{"formula": "Zr2HfSi", "sg": "P42/n", "case": "(211) face", "xc": "r2SCAN", "surface energy [J/m²]": 2.05}
{"formula": "TaAgO3", "sg": "R-3", "xc": "HSE06", "heat of formation [eV atom⁻¹]": -2.09}
{"formula": "Sc2SiSb", "sg": "Cmcm", "xc": "r2SCAN", "mass per unit volume [g/cm^3]": 4.59, "E_compound − E_competing phases [meV per atom]": 96, "crystal binding energy relative to isolated atoms [eV atom⁻¹]": 4.72, "N(EF) [per eV per atom]": 0.30}
{"formula": "Mn5Ge2", "sg": "Ibam", "xc": "r2SCAN", "mass per unit volume [g/cm^3]": 6.84, "E_compound − E_competing phases [meV per atom]": -2, "crystal binding energy relative to isolated atoms [eV atom⁻¹]": 3.58, "N(EF) [per eV per atom]": 0.62}